| Compound | Symmetry | Theory | Result |
|---|---|---|---|
| tetragonal Mg2AgGa7 | P-4m2 | r²SCAN | electronic density of states at the Fermi level N(EF) 0.25 per eV per atom |
| hexagonal EuCoOSe | P63mc | r²SCAN | optical dielectric constant (real part, 633 nm) 3.7; imaginary part of the dielectric function at 633 nm 2.4 |
| BaMgIn2Ge | Imm2 | r²SCAN | G 24.5 GPa; Young's modulus of elasticity 61.7 GPa; Poisson's ratio σ 0.26; theoretical density 5.59 g/cm^3; bulk modulus (K) 42.6 GPa; AU 0.24 |
| orthorhombic Nb4ZnC2 | Cmcm | r²SCAN | ⟨ε2^inter⟩ (800–2500 nm) 37 |
| monoclinic In2GaAlS6 | C2/c | r²SCAN | average partial charge on indium by Bader partitioning 1.43 e; average partial charge on gallium by Bader partitioning 1.33 e; average partial charge on aluminum by Bader partitioning 2.35 e; average partial charge on sulfur by Bader partitioning -1.09 e |
| rhombohedral LiIn2AsO6 | R3 | r²SCAN | E_form -1.75 eV atom⁻¹ |
| tetragonal RhZn2In | I-4m2 | r²SCAN | ⟨ε2^inter⟩ (800–2500 nm) 15 |
| monoclinic C6H4BrHgNO2 | C2/c | r²SCAN+rVV10 | E_above_hull 246 meV/atom; E_coh 4.83 eV atom⁻¹; theoretical density 3.65 g/cm^3; ΔHf (incl. SOC) -0.278 eV atom⁻¹ |
| rhombohedral Ba3Te | R-3m | r²SCAN+rVV10 | Ba-5d N(EF) per eV per Ba atom 0.99; Te-5s N(EF) per eV per Te atom 0.013; Te-5p N(EF) per eV per Te atom 0.062 |
| rhombohedral Ca2EuV2O8 | R-3m | r²SCAN | minimum V–O interatomic distance 1.71 angstrom; minimum Ca–O interatomic distance 2.27 angstrom; minimum Eu–O interatomic distance 2.52 angstrom |
| monoclinic Na2Al2Se3S | C2 | r²SCAN+rVV10 | minimum Al–S interatomic distance 2.25 angstrom; minimum Al–Se interatomic distance 2.38 angstrom; minimum Na–S interatomic distance 2.77 angstrom |
| AgCrZrS4 | Imma | r²SCAN | magnetic moment per atom 0.00 μ_B/atom |
| tetragonal Zr2Zn | I4/mmm | r²SCAN | electron occupation of the 4d subshell per zirconium atom 3.2; mean energy of the filled zirconium 4d states measured from the Fermi level -1.56 eV; electron occupation of the 3d subshell per zinc atom 9.9; mean energy of the filled zinc 3d states measured from the Fermi level -7.33 eV |
| monoclinic Pd8SnSb2 | C2/m | r²SCAN | unscreened free-carrier plasma energy ħω_p 4.76 eV; smallest principal Drude plasma energy ħω_p 4.08 eV; quasi-static Q_LSPR (−ε1/ε2) at 633 nm 0.31; solar absorptivity of the opaque material 38 %; daylight transmittance of a 10 nm film 28 %; hyperbolic spectral bandwidth Δ(ħω) 0.00 eV |
| orthorhombic Rb2NaGaSb2 | Ibam | r²SCAN+rVV10 | me*[001] 0.74 m0; me*[100] 0.96 m0; me*[010] 1.7 m0 |
| RhPd4Pt3 | Pmm2 | r²SCAN | m(Rh) 1.23 μ_B |